Simulation summary

Q: What does DFT-r2SCAN give for a Zn atom (with a share of the trapped electrons; neighbours O at 1.97, 2.13 and 2.17 Å; nearest metal In at 2.63 Å; 1.83 Å from the defect) at an O vacancy holding one H (charge -1; as H on metal; the missing O was bonded to 2 In, 1 Ga and 1 Zn; nearest metals Zn at 1.8 Å, In at 1.8 Å, Ga at 1.9 Å, In at 2.7 Å and Ga at 3.3 Å) in non-crystalline InGaZnO₄ formed by cooling at 270 kelvin per picosecond (remark: a learned potential made the glass; it may ionize in a larger cell; metals trap two of the electrons, and in HSE06 such forms are almost never as stable as charge +1; includes a lasting rearrangement of the glass)?
A: The s-electron gain inside the atomic sphere vs. the same atom with no defect is 0.07.